Compound & Symmetry & Case & Method & Result \\
\hline
Hg2Zn6S7Se & P3m1 & ε_biax = +2% in the (11-20) plane & HSE06@PBE & calculated band gap 1.48 eV \\
ordered Ta0.5Nb0.5Co3 & P4/mmm & at 4 GPa & DFT-PBE & volume 11.8 Å^3/atom \\